Computed values

amorphous Ga$_{2}$O$_{3}$, O atom (bonded to 3 Ga; 2.19 Å from the defect) at interstitial H (charge -1; as H on metal; nearest metals Ga at 1.6 Å, Ga at 1.7 Å, Ga at 2.5 Å, Ga at 2.6 Å and Ga at 3.2 Å); DFT-r2SCAN (remark: such values missed their lab check; a learned potential made the glass; usually not the lowest form at this charge); ¹⁷O QCC (C_Q) 4.51 MHz; asymmetry parameter η of the electric field gradient tensor 0.47
a-InGaZnO$_{4}$ cooled at a rate of 3 × 10¹² K/s, O atom (bonded to 1 Ga and 2 Zn; 3.08 Å from the defect) at an O vacancy (charge 0; the missing O was bonded to 1 In, 1 Ga and 2 Zn; nearest metals Ga at 1.7 Å, Zn at 1.7 Å, In at 2.6 Å, Zn at 2.8 Å and Ga at 3.7 Å); LAK on r2SCAN geometries (remark: such values missed their lab check; a learned potential made the glass); ¹⁷O QCC (C_Q) 4.43 MHz
a-GaZnO (Ga:Zn = 1:1), O atom (bonded to 2 Ga and 1 Zn at 1.81 to 1.96 Å), no defects, quench #2; DFT-r2SCAN (remark: such values missed their lab check; a learned potential made the glass); ¹⁷O QCC (C_Q) 5.06 MHz; asymmetry parameter η of the electric field gradient tensor 0.43
amorphous multicomponent oxide with In, Ga and Zn cations in a mole ratio of 1:3:2, O atom (bonded to 3 Ga and 1 Zn; 3.08 Å from the defect) at an O vacancy holding one H (charge +1; as H on metal; the missing O was bonded to 1 Ga and 3 Zn; nearest metals Ga at 1.7 Å, Zn at 2.1 Å, Zn at 2.1 Å, Zn at 2.3 Å and Ga at 3.0 Å); HSE06 on r2SCAN geometries (remark: such values missed their lab check; a learned potential made the glass); ¹⁷O QCC (C_Q) -3.09 MHz
amorphous In-Ga-Zn oxide (In:Ga:Zn = 3:1:2), O atom (bonded to 4 In; 3.04 Å from the defect) at an O vacancy (charge 0; the missing O was bonded to 3 In and 1 Zn; nearest metals Zn at 1.6 Å, In at 1.9 Å, In at 2.5 Å, In at 2.9 Å and In at 3.1 Å); DFT-r2SCAN (remark: such values missed their lab check; a learned potential made the glass; it may ionize in a larger cell); ¹⁷O QCC (C_Q) -3.32 MHz; asymmetry parameter η of the electric field gradient tensor 0.07
a-GaZnO (Ga:Zn = 1:5), O atom (neighbours Zn at 1.97 Å (which has 4 O), Ga at 1.97 Å (5 O), Zn at 2.03 Å (5 O); 3.22 Å from the defect) at an O vacancy holding two H (charge 0; as two H on metals; the missing O was bonded to 2 Ga and 1 Zn; nearest metals Ga at 1.7 Å, Zn at 1.9 Å, Ga at 2.9 Å, Zn at 3.4 Å and Zn at 3.6 Å); HSE06 on r2SCAN geometries (remark: such values missed their lab check; a learned potential made the glass; includes a lasting rearrangement of the glass); ¹⁷O QCC (C_Q) 5.53 MHz; asymmetry parameter η of the electric field gradient tensor 0.44
a-InZnO (In:Zn = 1:3), O atom (bonded to 2 In and 2 Zn; 3.14 Å from the defect) at an O vacancy holding one H (charge -1; as H on metal; the missing O was bonded to 1 In and 3 Zn; nearest metals Zn at 1.9 Å, Zn at 2.0 Å, Zn at 2.1 Å, In at 2.1 Å and Zn at 3.0 Å); LAK on r2SCAN geometries (remark: such values missed their lab check; a learned potential made the glass; it may ionize in a larger cell; metals trap two of the electrons, and in HSE06 such forms are almost never as stable as charge +1; the sign means little, as η is near 1); ¹⁷O QCC (C_Q) -3.45 MHz
amorphous multicomponent oxide with In, Ga and Zn cations in a mole ratio of 2:1:1, O atom (bonded to 2 In and 2 Ga; to 1 In and 2 Ga without the defect; 2.58 Å from the defect) at interstitial H (charge -1; as H on metal; nearest metals Ga at 1.8 Å, In at 2.1 Å, Zn at 2.6 Å, Zn at 2.7 Å and In at 3.0 Å); DFT-r2SCAN (remark: such values missed their lab check; a learned potential made the glass; usually not the lowest form at this charge); ¹⁷O QCC (C_Q) 4.37 MHz; asymmetry parameter η of the electric field gradient tensor 0.43
amorphous In$_{2}$O$_{3}$, O atom (bonded to 4 In; 3.44 Å from the defect) at an O vacancy (charge 0; the missing O was bonded to 4 In; nearest metals In at 1.6 Å, In at 1.8 Å, In at 2.2 Å, In at 2.5 Å and In at 3.6 Å); DFT-r2SCAN (remark: such values missed their lab check; a learned potential made the glass); ¹⁷O QCC (C_Q) -1.96 MHz; asymmetry parameter η of the electric field gradient tensor 0.74
a-InGaO (In:Ga = 1:1), O atom (bonded to 2 In and 1 Ga; 3.91 Å from the defect) at interstitial H (charge -1; as H on metal; nearest metals Ga at 1.5 Å, In at 1.9 Å, In at 3.1 Å, Ga at 3.2 Å and Ga at 3.2 Å); DFT-r2SCAN (remark: such values missed their lab check; a learned potential made the glass; usually not the lowest form at this charge); ¹⁷O QCC (C_Q) 5.52 MHz; asymmetry parameter η of the electric field gradient tensor 0.08
amorphous multicomponent oxide with In, Ga and Zn cations in a mole ratio of 1:4:1, O atom (bonded to 2 Ga and 1 Zn; 2.76 Å from the defect) at an O vacancy (charge +2; the missing O was bonded to 1 In and 2 Ga; nearest metals Ga at 2.4 Å, In at 2.5 Å, Ga at 2.9 Å, Ga at 2.9 Å and Ga at 3.3 Å); LAK on r2SCAN geometries (remark: such values missed their lab check; a learned potential made the glass; the sign means little, as η is near 1); ¹⁷O QCC (C_Q) -4.50 MHz
a-InZnO (In:Zn = 5:1), O atom (bonded to 4 In; 3.65 Å from the defect) at an O vacancy (charge +2; the missing O was bonded to 3 In; nearest metals In at 2.0 Å, In at 2.3 Å, In at 2.7 Å, In at 3.2 Å and In at 3.3 Å); DFT-r2SCAN (remark: such values missed their lab check; a learned potential made the glass); ¹⁷O QCC (C_Q) 2.27 MHz; asymmetry parameter η of the electric field gradient tensor 0.78
amorphous In-Ga-Zn oxide (In:Ga:Zn = 1:2:1), O atom (bonded to 1 In and 2 Ga; 3.36 Å from the defect) at an O vacancy (charge 0; the missing O was bonded to 3 In and 1 Ga; nearest metals In at 1.3 Å, Ga at 2.0 Å, In at 2.4 Å, In at 2.5 Å and Zn at 3.1 Å); HSE06 on r2SCAN geometries (remark: such values missed their lab check; a learned potential made the glass); ¹⁷O QCC (C_Q) 5.26 MHz
amorphous In-Ga-Zn oxide (In:Ga:Zn = 10:1:1), O atom (bonded to 3 In; 3.90 Å from the defect) at interstitial H (charge -1; as a hydroxyl; nearest metals In at 2.5 Å, In at 2.8 Å, In at 2.8 Å, Ga at 2.8 Å and Zn at 2.9 Å); LAK on r2SCAN geometries (remark: such values missed their lab check; a learned potential made the glass; it may ionize in a larger cell; metals trap two of the electrons, and in HSE06 such forms are almost never as stable as charge +1; includes a lasting rearrangement of the glass); ¹⁷O QCC (C_Q) 4.07 MHz
amorphous multicomponent oxide with In, Ga and Zn cations in a mole ratio of 1:1:2, O atom (bonded to 1 In and 2 Zn; 2.94 Å from the defect) at interstitial H (charge -1; as H on metal; nearest metals Zn at 1.7 Å, Zn at 1.9 Å, In at 2.2 Å, Zn at 2.7 Å and Ga at 3.5 Å); LAK on r2SCAN geometries (remark: such values missed their lab check; a learned potential made the glass; usually not the lowest form at this charge); ¹⁷O QCC (C_Q) 4.41 MHz
amorphous In-Ga-Zn oxide (In:Ga:Zn = 3:1:1), O atom (bonded to 3 In; 3.92 Å from the defect) at an O vacancy (charge +2; the missing O was bonded to 3 In; nearest metals In at 2.6 Å, In at 2.6 Å, In at 2.7 Å, In at 3.1 Å and In at 3.5 Å); HSE06 on r2SCAN geometries (remark: such values missed their lab check; a learned potential made the glass); ¹⁷O QCC (C_Q) 6.11 MHz
amorphous multicomponent oxide with In, Ga and Zn cations in a mole ratio of 1:3:6, O atom (bonded to 1 In, 1 Ga and 1 Zn; 2.25 Å from the defect) at interstitial H (charge +1; as a hydroxyl; nearest metals Zn at 2.5 Å, Zn at 2.5 Å, In at 2.7 Å, Ga at 2.9 Å and Zn at 3.0 Å); LAK on r2SCAN geometries (remark: such values missed their lab check; a learned potential made the glass; the structure isn't a minimum in HSE06); ¹⁷O QCC (C_Q) 3.53 MHz
amorphous multicomponent oxide with In, Ga and Zn cations in a mole ratio of 5:1:6, O atom (bonded to 3 In and 1 Zn; 3.23 Å from the defect) at an O vacancy holding one H (charge -1; as H on metal; the missing O was bonded to 2 In and 2 Zn; nearest metals Zn at 1.9 Å, In at 2.1 Å, In at 2.1 Å, Zn at 2.5 Å and In at 3.2 Å); LAK on r2SCAN geometries (remark: such values missed their lab check; a learned potential made the glass; it may ionize in a larger cell; metals trap two of the electrons, and in HSE06 such forms are almost never as stable as charge +1); ¹⁷O QCC (C_Q) -2.10 MHz
amorphous In-Ga-Zn oxide (In:Ga:Zn = 2:3:1), O atom (bonded to 2 In and 2 Ga; 3.59 Å from the defect) at interstitial H (charge -1; as a hydroxyl; nearest metals Zn at 2.5 Å, Ga at 2.6 Å, In at 2.8 Å, In at 2.9 Å and In at 3.0 Å); HSE06 on r2SCAN geometries (remark: such values missed their lab check; a learned potential made the glass; metals trap two of the electrons, and in HSE06 such forms are almost never as stable as charge +1; includes a lasting rearrangement of the glass; the sign means little, as η is near 1); ¹⁷O QCC (C_Q) -3.18 MHz
amorphous multicomponent oxide with In, Ga and Zn cations in a mole ratio of 2:1:2, O atom (bonded to 4 In; 3.70 Å from the defect) at interstitial H (charge -1; as H on metal; nearest metals Zn at 1.6 Å, In at 2.0 Å, Zn at 2.8 Å, Zn at 3.5 Å and Zn at 3.6 Å); DFT-r2SCAN (remark: such values missed their lab check; a learned potential made the glass; usually not the lowest form at this charge); ¹⁷O QCC (C_Q) -2.57 MHz; asymmetry parameter η of the electric field gradient tensor 0.50
amorphous multicomponent oxide with In, Ga and Zn cations in a mole ratio of 3:2:1, O atom (bonded to 2 In and 2 Ga; 2.48 Å from the defect) at an O vacancy (charge 0; the missing O was bonded to 2 In and 1 Ga; nearest metals In at 1.7 Å, In at 1.8 Å, Ga at 2.4 Å, In at 3.0 Å and Ga at 3.4 Å); HSE06 on r2SCAN geometries (remark: such values missed their lab check; a learned potential made the glass); ¹⁷O QCC (C_Q) 3.44 MHz
amorphous multicomponent oxide with In, Ga and Zn cations in a mole ratio of 1:1:4, O atom (bonded to 2 In and 1 Zn; to 2 In and 2 Zn without the defect; 2.13 Å from the defect) at an O vacancy (charge +2; the missing O was bonded to 1 In and 3 Zn; nearest metals In at 1.6 Å, Zn at 2.5 Å, Zn at 2.5 Å, Zn at 2.7 Å and Ga at 3.0 Å); LAK on r2SCAN geometries (remark: such values missed their lab check; a learned potential made the glass; the sign means little, as η is near 1); ¹⁷O QCC (C_Q) 6.14 MHz
a-InGaO (In:Ga = 3:1), O atom (bonded to 3 In at 2.04 to 2.07 Å), no defects, quench #3; DFT-r2SCAN (remark: such values missed their lab check; a learned potential made the glass); ¹⁷O QCC (C_Q) 5.71 MHz; asymmetry parameter η of the electric field gradient tensor 0.23